compound  space group  lab value  method  bulk modulus [GPa]
SrCa₂TeO₆  R3̄, No. 148  -  GGA-PBEsol  105
Pb₄CdS₅  R3̄m, No. 166  -  PET-OMAD-S (machine-learned potential)  58
NbIrLi  P6̄2m, No. 189  -  PET-OMat-S (machine-learned potential)  165
Al₂AsSb  R3̄m, No. 166  -  GGA-PBEsol  77
InGeTe₃  P3̄1m, No. 162  -  rVV10  27
BaO  P6₃/m, No. 176  BaO (6-coordinated, Fm-3m): bulk modulus = 66.2 GPa  r²SCAN  37
VPd₂Zn  P4/mmm, No. 123  -  GGA-PBEsol  191
Mg₃Cd₂ZnS₆  P4̄m2, No. 115  -  GGA-PBEsol  62
Fe₄Pd₃Pt  C222, No. 21  -  EAM (force field)  181
Co₃NiAl₈  Pm3̄m, No. 221  -  HSE  125
LaAl2C2  P-3m1  -  GGA-PBEsol  144
RbCdInBr₆  P312, No. 149  -  PET-OMAD-S (machine-learned potential)  11
Ga₃BP₃As  Amm2, No. 38  -  PET-OMat-S (machine-learned potential)  84
Ba₂SrCaTe₄  I4/mmm, No. 139  -  PET-OMat-S+D3(BJ) (machine-learned potential)  34
Pd₂AlGa  P4/mmm, No. 123  -  PET-OMat-S (machine-learned potential)  139
GaAl₃SbAs₃  Pmm2, No. 25  -  GGA-PBEsol  66